A (100)-oriented surface of orthorhombic Sr₂CeO₄ (Pbam) (film thickness 6.1 Å) was studied in DFT-HSE06, where its average nearest-neighbor distance equals 2.258 Å, its extent of the slab's atomic coordinates along the surface normal equals 4.993 Å and its shortest interatomic distance equals 2.072 Å. Within DFT-HSE06, a (010)-oriented surface of orthorhombic NaCNS (Pnma) (film thickness 10.0 Å) is found to have an average nearest-neighbor distance of 1.595 Å, an extent of the slab's atomic coordinates along the surface normal of 8.664 Å and a shortest interatomic distance of 1.170 Å. A (010)-oriented surface of orthorhombic YIrSi (Pnma) (film thickness 8.4 Å) was studied in DFT-r2SCAN, where its average nearest-neighbor distance equals 2.528 Å, its extent of the slab's atomic coordinates along the surface normal equals 6.460 Å and its shortest interatomic distance equals 2.327 Å. Within DFT-r2SCAN, a (110)-oriented surface of tetragonal Sc₃Ir₂Sn (P4/mmm) (film thickness 8.8 Å) is found to have an average nearest-neighbor distance of 2.738 Å, an extent of the slab's atomic coordinates along the surface normal of 6.939 Å and a shortest interatomic distance of 2.616 Å.